Calculated properties

near-interface V_As plus F for Al2O3 on Ga-terminated GaAs(001), 1.7 Å into the GaAs from interface 1, its upper cation-terminated (001) face against Al2O3; HSE06 (remark: one site in one model; the defect moves or rebonds away from this site; includes a wider rearrangement of the stack; a lower state of another sort isn't counted; its depth differs with its charge; not checked against measurements); binding energy of F (positive for bound) referenced to the F interstitial 8.4 Å deep in GaAs, E_F at midgap of GaAs 2.24 eV